DFT results

Formula; Symmetry; Case; Method; Remark; CBM effective mass [m₀]
C₂₀H₁₈; C2; +2.4% biaxial strain in the (001) plane; r2SCAN+D3(BJ); -; 3.49
GeH₃Cl; Cmc2₁; at 1 GPa; MS0; -; 0.56
HgMg2S3; P3m1; -; DFT (LDA); -; 0.15
Ge2SSe; Pmc21; -; DFT (LDA); doubtful: it relaxed to a cell whose proportions differ from the given one's by over 8%; 0.18
CaTiF₆; Fm3̄m; +2% biaxial strain in the (001) plane, other dimensions held; WC; doubtful: the result may have an error that comes from the set-up or the analysis; 4.52
Cd₃HgS₃Se; Amm2; -; PBEsol+U; -; 0.05
CdAl₂Se₄; I4̄; on the lattice of CdAl2S4; DFT-PBEsol; -; 0.22
zinc-blende BeS; F4̄3m; +1.5% biaxial strain in the (111) plane; WC; -; 0.37